According to r2SCAN+SOC, the (100) facet of orthorhombic Sc2S2Se in Immm, No. 71 (3.7 Å film) (remark: doubtful: it includes the strain energy of another functional's geometry) has a surface formation energy of 0.77 J/m².
At the DFT (r2SCAN) level, a Sn atom occupying an As lattice site (Sn_As) in monoclinic Sc4GeAsTe2 in P2/m, No. 10 (1 in 4) shows a mean density of states in a window of roughly ±0.4 eV centred on E_F of 0.304 states/eV per atom.
At the r2SCAN+SOC level, the (100) facet of tetragonal ZnTa8 in I4/mmm, No. 139 (9.6 Å film) (remark: doubtful: it includes the strain energy of another functional's geometry) shows a surface formation energy of 2.98 J/m².
At the optB86b-vdW level, rhombohedral Ni7Ca3Si2 in R-3m, No. 166 shows a mean density of states in a window of roughly ±0.4 eV centred on E_F of 0.561 states/eV per atom.
According to AM05, cubic In2La6CO in Fm-3m, No. 225 has a mean density of states in a window of roughly ±0.4 eV centred on E_F of 0.606 states/eV per atom.
According to DD-RSH-CAM, a Si atom occupying a Bi lattice site (Si_Bi) (site 3 of 3) in monoclinic InBi3S6 in Cm, No. 8 (1 in 9) has a largest atomic spin magnetic moment of 0.098 μB.
According to mBEEF, a Sb atom occupying a Pt lattice site (Sb_Pt) (next to 3 Pt and 3 Te) in rhombohedral Pt2Te3 in R-3m, No. 166 (1 in 16) has a mean density of states in a window of roughly ±0.4 eV centred on E_F of 0.375 states/eV per atom.
At the HSE06+D3(BJ) level, an ultrathin sheet of hexagonal Te2Se in P63mc, No. 186 (4 layers) (remark: doubtful: the gap is so narrow that the bands may be crossed or inverted) shows a calculated E_g of 0.02 eV.
According to HISS, a (100) film of TaWAu (about 8 Å thick) has a mean density of states in a window of roughly ±0.2 eV centred on E_F of 0.495 states/eV per atom.
At the vdW-DF-cx level, the (110) facet of tetragonal In2MgSr3 in P4/mmm, No. 123 (8.6 Å film) shows a work function φ of 2.31 eV.
At the hybrid DFT (HSE06) level, As substituting for P in a sheet of RhPCl2 (1 in 9) shows a calculated largest eigenvalue gap in the neighborhood of the Fermi level of 3.058 eV and a calculated HOMO-LUMO gap of 3.058 eV.
According to DFT (r2SCAN), the (11-20) facet of trigonal KGeO6I in P312, No. 149 (7.6 Å film) has an EA of 5.51 eV.
At the rVV10 level, an ultrathin sheet of 1T-Ta2CS2 (1 layer) shows a formation energy per atom of -0.94 eV atom⁻¹.
According to HISS, the (311) facet of cubic MoNb in Fd-3m, No. 227 (7.7 Å film) has a work function φ of 3.88 eV.
According to DFT-PBEsol, monoclinic Ir4La8Ba in C2/m, No. 12 has an atomic volume of 34.1 Å^3/atom.
According to DFT (r2SCAN), a Sn atom occupying a Bi lattice site (Sn_Bi) in hexagonal Sc2PBi in P63/mmc, No. 194 (1 in 8) has a mean density of states in a window of roughly ±0.4 eV centred on E_F of 0.479 states/eV per atom.
According to DFT-PBEsol, the (010) facet of orthorhombic Ga2CrSb2 in Ibam, No. 72 (5.8 Å film) (remark: doubtful) has a spin polarisation in the vicinity of the Fermi level of 49.39 %.
At the DFT (r2SCAN) level, the (110) facet of monoclinic LaCN2F in P21/m, No. 11 (6.3 Å film) (remark: doubtful: the cells may differ in a second way, such as a distortion that only some of them made, so their differences needn't come from the stated change) shows an E_vac − E_VBM of 5.59 eV.
According to DFT (r2SCAN), Al substituting for Sn (site 5 of 5) in Y2Rh3Sn5 in P21 (1 in 20) has an a-axis length of 4.411 angstrom, a lattice parameter b of 7.184 angstrom, a c of 13.35 angstrom, an avg. dopant–NN distance (12 neighbors) of 3.026 angstrom and a volume change per atom of -0.725 %.
According to DFT-PBEsol, orthorhombic Ir5Mn in Cmmm, No. 65 has an atomic volume of 13.6 Å^3/atom.
At the DFT-PBEsol level, TiNbCo5Al in P4/mmm shows a mean density of states in a window of roughly ±0.4 eV centred on E_F of 0.618 states/eV per atom, a spin polarisation in the vicinity of the Fermi level of -19.72 % and a largest atomic spin magnetic moment of 0.488 μB.
According to evGW0@r2SCAN, an ultrathin sheet of monoclinic TeAsI in P21/m, No. 11 (1 layer) has a calculated E_g of 2.25 eV.
According to DFT (r2SCAN), the (100) surface of Cs2NiBr5 in I4mm (7.5 Å film) has an E_vac − E_VBM of 6.32 eV.
At the r2SCAN+D3(BJ) level, a W atom occupying a Ba lattice site (W_Ba) in cubic SnBaO3 (1 in 7) (remark: doubtful: the moment doesn't fit the electron count, so bands are partly filled on this k-mesh) shows a net spin magnetisation per cell of 3.021 μB and a largest atomic spin magnetic moment of 1.560 μB.
At the MEAM (force field) level, rhombohedral Cu6Co in R-3m, No. 166 shows a bulk modulus B of 155 GPa.
At the hybrid DFT (HSE06) level, tetragonal Al2Co2Ti in I4mm, No. 107 shows a calculated E_g of 0.00 eV.
According to HSE12s, the (11-20) facet of rhombohedral V3ZrC4 in R-3m, No. 166 (6.0 Å film) (remark: doubtful: it includes the strain energy of another functional's geometry) has a surface formation energy of 2.89 J/m².
According to mBEEF, a neutral missing Ni atom (v_Ni) in cubic NiIrY2 in Fm-3m, No. 225 (32-atom cell, from the pure elements) (remark: doubtful: it includes the strain energy of another functional's geometry) has an E_form of 0.21 eV.
According to hybrid DFT (HSE06), a C atom occupying a N lattice site (C_N) (site 3 of 3) in monoclinic Ga4N3P in Pm, No. 6 (1 in 12) (remark: doubtful: it includes the strain energy of another functional's geometry) has a substitution energy of 2.15 eV.
According to DFT-PBEsol, a Ca atom occupying a Na lattice site (Ca_Na) in trigonal GaNaSi in P-3m1, No. 164 (1 in 18) has a substitution energy of -1.07 eV.
At the HSE12s level, the (010) facet of orthorhombic HfSr2Te4 in Pbam, No. 55 (13.1 Å film) shows a calculated E_g of 1.40 eV.
At the DFT (r2SCAN) level, tetragonal SnLaZn in I4/mmm, No. 139 (remark: doubtful) shows a mean density of states in a window of roughly ±0.4 eV centred on E_F of 0.513 states/eV per atom.